First-principles data

Calculations on rock-salt caesium fluoride in Fm-3m with DFT-r2SCAN yield an electron effective mass of 0.42 electron masses.

With PET-OMat-S (machine-learned potential), we obtain for Ta in Im-3m (+1.5% biaxial strain in the (110) plane) an energy relative to the unstrained cell of 4.187 meV/atom and a mean in-plane stress, positive in tension of 2.526 GPa.